Simulation summary

compound, space group, method, remark, formation enthalpy [eV per atom], expt.
PtSn4, No. 68, PBEsol, -, -0.33, -
La4Ag3Sn, No. 139, r2SCAN+SOC, doubtful: it includes the strain energy of another functional's geometry, -0.42, -
TiZn6, No. 166, HSE06, doubtful: it includes the strain energy of another functional's geometry, -0.06, -
AgAl7, No. 166, MACE-MPA-0 (machine-learned potential), -, -0.01, -
Fe4GaAl3, Pmmm, BEEF-vdW, doubtful: it includes the strain energy of another functional's geometry, -0.25, -
Zr3Nb2N5, No. 12, PBEsol, -, -1.64, -
CaPtPdGa5, No. 44, r2SCAN, -, -0.60, -
Zr5AgIn4, P4/mmm, r2SCAN+rVV10, -, -0.38, -
MgZrPdAg, No. 216, LDA, doubtful: it includes the strain energy of another functional's geometry, -0.42, -
RbMgAuTe2, No. 67, r2SCAN, -, -0.89, -
Ca2PbBr6, P-31m, LDA, doubtful: it includes the strain energy of another functional's geometry, -1.96, -
Sc5P4O, No. 79, MACE-MPA-0 (machine-learned potential), -, -1.76, -
ZrCoBC, P4/nmm, r2SCAN, -, -0.67, -
VZnPt7, No. 44, MACE-MPA-0 (machine-learned potential), -, -0.35, -
Sr3CaPd4P4, No. 25, MACE-MPA-0 (machine-learned potential), -, -1.01, -
α-lanthanum disulphide, No. 14, MACE-MPA-0 (machine-learned potential), -, -1.87, LaS2 (phase not stated): formation enthalpy = -2.144 eV/atom (298 K)